First-principles data

Compound  Space group  Case  Theory  Remark  Result
RhMoTaTi  F-43m, No. 216  (1 1 0) facet, 4.4 Å thick film  PBEsol  -  work function Φ 4.44 eV
NaBa3N  P63/mmc  -  PBEsol  -  ΔEf -0.38 eV per atom
L12-ordered PtFe3  -  Zn on the Pt site, site fraction 1/8  HSE06  -  N(E) within ~0.4 eV of EF 0.292 states/eV per atom; spin polarization around the Fermi energy -28.39 %; total magnetization of the cell 77.33 μB; maximum local spin moment 3.289 μB
YScPd4Sn2  R-3m  Al substituting for Sn, 1 in 8  r²SCAN+SOC  -  N(E) within ~0.4 eV of EF 0.465 states/eV per atom
Au7Ni  Fm-3m, No. 225  Pd on the Au site (next to 10 Au and 2 Ni), site fraction 1/28  WC  doubtful  N(E) within ~0.4 eV of EF 0.558 states/eV per atom
Al5NiPdCa  Imm2, No. 44  neutral Ca-site vacancy, 32-atom supercell  r2SCAN  -  N(E) within ~0.4 eV of EF 0.374 states/eV per atom
AuPt4  I4/m, No. 87  (1 1 0) facet, 13.3 Å thick film  PBEsol  -  N(E) within ~0.2 eV of EF 1.520 states/eV per atom
orthorhombic perovskite RuCaO3  -  -  PBEsol  -  N(E) within ~0.4 eV of EF 0.687 states/eV per atom; spin polarization around the Fermi energy -10.70 %; maximum local spin moment 0.647 μB
ScO2  C2/m  (010) surface, 6.7 Å film  HSE06  -  computed band gap 4.32 eV
RuK2Br6  C2/m, No. 12  neutral H interstitial, 36-atom supercell  MS-B86bl  -  total magnetization of the cell 7 μB; maximum local spin moment 1.481 μB
Al  Immm, No. 71  -  MGGAC  -  N(E) within ~0.4 eV of EF 0.366 states/eV per atom
Cu5Pt6Sb  -  (001) film, thickness t ≈ 12 Å (ordered-cell indices)  vdW-DF-C09  -  work function Φ 5.20 eV
GaNiFeNb  F-43m, No. 216  neutral Fe-site vacancy, 32-site supercell, all Δμ = 0 relative to the elemental phases  PBEsol  doubtful  defect formation energy 0.40 eV
Y6As2Sb3Bi  P-1, No. 2  -  BEEF-vdW  -  N(E) within ~0.4 eV of EF 0.153 states/eV per atom
Au8SiGeO8  P-4, No. 81  -  PBEsol  doubtful: two programs disagree under PBEsol  ΔEf -0.51 eV per atom
Cs2Te3  Immm, No. 71  Sb on the Te site (4-fold site), site fraction 1/21  HSE06  doubtful: the cells may differ in a second way, such as a distortion that only some of them made, so their differences needn't come from the stated change  cell length a 4.551 Å; lattice parameter b 8.959 Å; lattice parameter c 11.15 Å; average of the 4 shortest interatomic distances from the doping site 3.076 Å; atomic volume change ΔΩ/Ω0 2.765 %
MgLaY  -  (100) film, about 8 Å thick  PBEsol  -  cell length a 3.742 Å; lattice parameter b 12.83 Å; avg. NN distance rNN 3.252 Å; thickness excluding van der Waals radii 5.622 Å
TiTaMn  I4mm  -  BEEF-vdW  doubtful: it includes the strain energy of another functional's geometry  ΔEf -0.18 eV per atom
Al9CuMo2  P312, No. 149  neutral Cu antisite on the Mo site (next to 9 Al and 3 Cu), 36-atom supercell  r2SCAN  -  N(E) within ~0.4 eV of EF 0.320 states/eV per atom
ScSbTe3  Pnma, No. 62  (0 1 0) facet, 8.4 Å thick film  WC  -  E_vac − E_VBM 4.97 eV
PtSrSb  P-6m2, No. 187  (11-20) facet, 9.0 Å thick film  MS-B86bl  -  work function Φ 3.63 eV
Mo3Ti  Fm-3m, No. 225  -  HSE06  -  N(E) within ~0.2 eV of EF 0.689 states/eV per atom; mean Fermi speed 6.400 10⁵ m/s
AlCaSiN3  P21, No. 4  -  r²SCAN+D3(BJ)  -  harmonic mean of the directional hole effective masses 1.699 m₀
TaRu3Co2Al4  Amm2  (010) surface, 8.4 Å film  BEEF-vdW  doubtful: it includes the strain energy of another functional's geometry  surface formation energy 2.32 J/m2
Ir2Rh3NiPt  P-1  -  HSE06  -  N(E) within ~0.4 eV of EF 0.876 states/eV per atom; ΔE_mix vs. C2/m Ir2Rh3Pt2 and C2/m Ir2Rh3Ni2 -5.423 meV/atom
Pb3Mg3S4Se2  C2, No. 5  -  PBEsol  -  computed maximum bandgap in the neighbourhood of the Fermi energy 1.009 eV; computed energy of the lowest unoccupied state relative to the highest occupied state 1.009 eV
Nb2Hf2CN3  P2/m, No. 10  (1 1 0) facet, 13.3 Å thick film  HISS  -  work function Φ 3.69 eV
Pt5Se6Te4  P-3m1, No. 164  -  BEEF-vdW  -  N(E) within ~0.4 eV of EF 0.373 states/eV per atom
Y2BaO4  Cmcm, No. 63  neutral H interstitial, 28-site supercell, all Δμ = 0 relative to the elemental phases  LDA  doubtful: it includes the strain energy of another functional's geometry  defect formation energy 1.77 eV
ScLa3O6  Amm2, No. 38  (0 1 0) facet, 9.3 Å thick film  HSE06  -  computed minimum vertical band gap 3.819 eV
Mo3Co3Al2  R32  Zn substituting for Al, 1 in 8  r2SCAN  -  N(E) within ~0.4 eV of EF 0.846 states/eV per atom
cubic perovskite FeSrO3  -  S on the O site, site fraction 1/24  r2SCAN  -  average of the 2 shortest interatomic distances from the doping site 2.145 Å; atomic volume change ΔΩ/Ω0 3.635 %